Compound, System, Method, Remark, Standard Gibbs free energy change at 25 °C [kJ mol⁻¹]
"aqueous conversion of [Cu(C9H6NO)(H2O)4]⁺ (octahedral, doublet, ligand bound by 1 phenolic O and 1 ring N) to [Cu(C9H6NO)(H2O)2]⁺ (square planar, doublet, ligand bound by 1 phenolic O and 1 ring N)", "balanced by liquid water; ligand, in any protonation state: 8-hydroxyquinolinate", LC-ωPBE-D3(BJ)/SMD//B3LYP-D4 with no outer waters, not checked against measurements, -3.1
"aqueous conversion of [Cd(C10H12N2O8)(H2O)]²⁻ (distorted pentagonal bipyramidal, singlet, ligand bound by 2 amine N and 4 carboxyl O) to [Cd(C10H12N2O8)]²⁻ (octahedral, singlet, ligand bound by 2 amine N and 4 carboxyl O)", "balanced by liquid water; ligand, in any protonation state: ethylenediaminetetraacetate", PBE0-D3(BJ)/SMD//B3LYP-D4 with no outer waters, not checked against measurements, -2.0
"the aqueous conversion of [Ba(OH)(H2O)7]⁺ (square antiprismatic, singlet) to [Ba(OH)(H2O)7]⁺ (dodecahedral, singlet)", -, ωB97M-V/SMD//B3LYP-D4 with 12 explicit outer waters and a learned potential's vibrations, not checked against measurements; unsure by about 10 kJ/mol, 15.0
"aqueous conversion of [Ca(C6H5O7)(OH)(H2O)3]²⁻ (capped octahedral, singlet, ligand bound by 1 alcohol OH and 2 carboxyl O, protonated at coordinated alcohol O) to [Ca(C6H5O7)(OH)(H2O)3]²⁻ (capped trigonal prismatic, singlet, ligand bound by 1 alcohol OH and 2 carboxyl O, protonated at coordinated alcohol O)", "ligand, in any protonation state: citrate", ωB97M-V/SMD//B3LYP-D4 with 12 explicit outer waters and a learned potential's vibrations, not checked against measurements; unsure by about 10 kJ/mol, 19.0
"aqueous conversion of [Sc(C2O4)2(H2O)3]⁻ (pentagonal bipyramidal, singlet, ligand bound by 4 carboxyl O) to [Sc(C2O4)2(H2O)2]⁻ (octahedral, singlet, ligand bound by 4 carboxyl O)", "balanced by liquid water; ligand, in any protonation state: oxalate", PBE0-D3(BJ)/SMD//B3LYP-D4 with no outer waters, not checked against measurements, -4.3
"aqueous conversion of [TiO(C2H4O2)2(H2O)3]²⁺ (distorted octahedral, singlet, ligand bound by 2 carboxyl O, protonated at carboxyl O ×2) to [Ti(C2H3O2)(C2H4O2)(OH)(H2O)3]²⁺ (pentagonal bipyramidal, singlet, ligand bound by 3 carboxyl O, protonated at carboxyl O)", "balanced by liquid water; ligand, in any protonation state: acetate", LC-ωPBE-D3(BJ)/SMD//B3LYP-D4 with no outer waters, not checked against measurements, 17.3
"aqueous conversion of [Ba(C10H12N2O8)(H2O)2]²⁻ (roughly dodecahedral, singlet, ligand bound by 2 amine N and 4 carboxyl O) to [Ba(C10H12N2O8)(H2O)3]²⁻ (capped square antiprismatic, singlet, ligand bound by 2 amine N and 4 carboxyl O)", "balanced by liquid water; ligand, in any protonation state: ethylenediaminetetraacetate", ωB97M-V/SMD//B3LYP-D4 with no outer waters, not checked against measurements, 2.9
"aqueous conversion of [Cd(C3H4N2)2(H2O)4]²⁺ (octahedral, singlet, ligand bound by 2 ring N, protonated at ring N ×2) to [Cd(C3H4N2)2(H2O)5]²⁺ (pentagonal bipyramidal, singlet, ligand bound by 2 ring N, protonated at ring N ×2)", "balanced by liquid water; ligand, in any protonation state: pyrazole", PBE0-D3(BJ)/SMD//B3LYP-D4 with no outer waters, not checked against measurements, 10.7
"the aqueous conversion of [Y(SO4)2(H2O)7]⁻ (capped square antiprismatic, singlet, ligand bound by 2 sulfuryl O) to [Y(SO4)2(H2O)6]⁻ (dodecahedral, singlet, ligand bound by 2 sulfuryl O)", "balanced by liquid water; ligand, in any protonation state: sulfate", r2SCAN-D4/SMD//B3LYP-D4 with no outer waters, not checked against measurements, -2.2
"aqueous conversion of [Ti(C2O4)2(H2O)3] (pentagonal bipyramidal, singlet, ligand bound by 4 carboxyl O) to [Ti(C2O4)2(H2O)2] (octahedral, singlet, ligand bound by 4 carboxyl O)", "balanced by liquid water; ligand, in any protonation state: oxalate", PBE0-D3(BJ)/SMD//B3LYP-D4 with no outer waters, not checked against measurements, -15.2
"aqueous conversion of [As(C2H3O2)2(OH)(H2O)] (seesaw, singlet, ligand bound by 2 carboxyl O) to [As(C2H3O2)2(OH)] (trigonal pyramidal, singlet, ligand bound by 2 carboxyl O)", "balanced by liquid water; ligand, in any protonation state: acetate", ωB97M-V/SMD//B3LYP-D4 with 12 explicit outer waters and a learned potential's vibrations, not checked against measurements; unsure by about 10 kJ/mol, 7.0
"the aqueous conversion of [Ge(C7H5O3)(OH)3(H2O)] (trigonal bipyramidal, singlet, ligand bound by 1 carboxyl O, protonated at phenolic O) to [Ge(C7H4O3)(OH)2(H2O)] (trigonal bipyramidal, singlet, ligand bound by 1 carboxyl O and 1 phenolic O)", "balanced by liquid water; ligand, in any protonation state: salicylate", PBE0-D3(BJ)/SMD//B3LYP-D4 with no outer waters, not checked against measurements, -0.4